Simulation summary

When a (10-10)-oriented film of Sr3PdSn3Bi2 (about 14 Å thick (on the ordered crystal's own axes)) is calculated with WC, the work function is 3.01 eV.